Calculated properties

Al3CrO6 (R3), start: HSE06 by G0W0 from HSE06 → G₀W₀(HSE06) fundamental gap 6.77 eV, G0W0/HSE06 lowest spin-allowed direct bandgap 6.81 eV, CBM spin splitting ΔE_CBM (G₀W₀/HSE06) 0.07 eV, valence band edge spin splitting (HSE06+G0W0) 1.46 eV
monoclinic Ni2Mn3O8 (C2/m, No. 12), start: HSE06 by G0W0 from HSE06 → G₀W₀(HSE06) fundamental gap 3.16 eV, G0W0/HSE06 lowest spin-allowed direct bandgap 3.34 eV, CBM spin splitting ΔE_CBM (G₀W₀/HSE06) 0.08 eV, valence band edge spin splitting (HSE06+G0W0) 0.04 eV
NiAsO3 (R3), start: HSE06 by G0W0 from HSE06 → G₀W₀(HSE06) fundamental gap 4.01 eV, G0W0/HSE06 lowest spin-allowed direct bandgap 4.20 eV, CBM spin splitting ΔE_CBM (G₀W₀/HSE06) 0.00 eV, valence band edge spin splitting (HSE06+G0W0) 0.00 eV
cubic ZnMo2O4 (Fd-3m, No. 227), start: HSE06 by G0W0 from HSE06 → G₀W₀(HSE06) fundamental gap 2.78 eV, G0W0/HSE06 lowest spin-allowed direct bandgap 2.80 eV, CBM spin splitting ΔE_CBM (G₀W₀/HSE06) 0.00 eV, valence band edge spin splitting (HSE06+G0W0) 0.00 eV